{"compound": "Ga7AlAs8", "space_group": "F-43m", "system": "interstitial Zn, an ordered alloy", "method": "r2SCAN with HSE06 band edges", "remark": "a lower state may be missing; such peaks were too low in GaN", "Eem (radiative h⁺ capture, initial charge +1) [eV]": 0.46}
{"compound": "ordered Mg0.5Zn0.5O", "space_group": "Pmc21, orthorhombic", "system": "Pb substitutional on Zn, an ordered alloy", "method": "r2SCAN with HSE06 band edges", "remark": "such peaks were too low in GaN", "Eem (radiative h⁺ capture, initial charge 0) [eV]": 1.36}
{"compound": "C-type Dy2O3", "system": "Ce substitutional on Dy, on the 8a site with 6 O neighbours at a mean 2.28 Å", "method": "r2SCAN with HSE06 band edges", "remark": "such peaks were too low in GaN; not checked against measurements", "Eem (radiative h⁺ capture, initial charge 0) [eV]": 2.34}
{"compound": "ordered ZnSe0.25S0.75", "space_group": "P-43m, cubic", "system": "Ti substitutional on Zn, an ordered alloy", "method": "r2SCAN with HSE06 band edges", "remark": "such peaks were too low in GaN; this method missed its lab check on levels", "Eem (radiative h⁺ capture, initial charge 0) [eV]": 1.43}
{"compound": "Ge4Se3S", "space_group": "P-1", "system": "Sn on Se's site, an ordered alloy, on the 2i site with 3 Ge neighbours at a mean 2.57 Å", "method": "r2SCAN+rVV10 with HSE06 band edges", "remark": "a charge may not be stable; a lower state may be missing; such peaks were too low in GaN", "Eem (radiative h⁺ capture, initial charge -1) [eV]": 0.57}
{"compound": "ordered Mg0.75Cd0.25Te", "space_group": "P-43m, cubic", "system": "Pd substitutional on Cd, an ordered alloy", "method": "r2SCAN+rVV10 with HSE06 band edges", "remark": "such peaks were too low in GaN", "Eem (radiative h⁺ capture, initial charge -1) [eV]": 1.18}
{"compound": "ZrSiO4", "space_group": "I41/amd, tetragonal", "system": "Er substitutional on Si", "method": "r2SCAN with HSE06 band edges + a polaron self-interaction correction", "remark": "such peaks were too low in GaN; this method missed its lab check on levels", "emission peak energy for radiative electron capture in charge state 0 [eV]": 3.04}
{"compound": "Pb2ZrTiO6", "space_group": "R3m, rhombohedral", "system": "Au substitutional on Zr", "method": "r2SCAN with HSE06 band edges", "remark": "such peaks were too low in GaN", "emission peak energy for radiative electron capture in charge state +1 [eV]": 1.29}
{"compound": "ordered Sc0.125Al0.875N", "space_group": "Cm, monoclinic", "system": "Pd substitutional on Sc, an ordered alloy", "method": "r2SCAN with HSE06 band edges", "remark": "such peaks were too low in GaN", "Eem (radiative h⁺ capture, initial charge -1) [eV]": 2.51}
{"compound": "CaF2", "space_group": "Fm-3m", "system": "Nb on Ca's site", "method": "r2SCAN with HSE06 band edges", "remark": "such peaks were too low in GaN", "emission peak energy for radiative electron capture in charge state +2 [eV]": 2.54}